DFT results

With RPBE//rev-vdW-DF2, we obtain for an adlayer of NH on Al/Cu-terminated θ-CuAl2(101) (1.41 nm² cell) (remark: not checked against measurements; the surface itself rearranges) a mean formation energy per adsorbate (10.7 per nm², against NH3(g) and H2(g)) of -0.24 eV and a mean formation energy per adsorbate (12.8 per nm², against NH3(g) and H2(g)) of -0.20 eV.
With rev-vdW-DF2, we obtain for an adlayer of acac on Al-terminated Ni2Al3(10-11) (1.21 nm² cell, acac: acetylacetonate) (remark: not checked against measurements) a mean formation energy per adsorbate (0.8 per nm², against CH4(g), H2O(g) and H2(g)) of 2.10 eV, a mean formation energy per adsorbate (1.7 per nm², against CH4(g), H2O(g) and H2(g)) of 2.09 eV, a mean formation energy per adsorbate (2.5 per nm², against CH4(g), H2O(g) and H2(g)) of 2.19 eV and a mean formation energy per adsorbate (3.3 per nm², against CH4(g), H2O(g) and H2(g)) of 2.59 eV.